Calculated properties

Formula	Symmetry	Method	Incompressibility [GPa]
ZnSnF6	R-3, No. 148	r2SCAN	26
YNiPdIn	F-43m	r2SCAN	112
Ni5PtZn2	P-4m2, No. 115	r2SCAN	196
Hf2ZnGa5	P4/mmm, No. 123	PBE	98
Mo3Re2B4C3	P-6m2	r2SCAN	356
VCrNiAl7	I4/mmm, No. 139	r2SCAN	121
LaFeSi	P4/nmm	r2SCAN	63
YBe2B2	I4/mmm, No. 139	r2SCAN	148